DFT results

| Compound | Symmetry | Case | Method | Remark | Density of states within about 0.2 eV of the Fermi energy [states/eV per atom] |
|---|---|---|---|---|---|
| YNbSn (100) surface | No. 129 | t_film = 8.3 Å | r²SCAN+rVV10 | doubtful | 0.678 |
| Pd₂B | No. 58 | - | PBEsol | - | 0.274 |
| NbNi₂Al (110) surface | No. 123 | t_film = 9.8 Å | PBEsol | - | 0.677 |
| Hf₂PdCu₂ (101) surface | No. 127 | t_film = 12.3 Å | r²SCAN+SOC | - | 0.768 |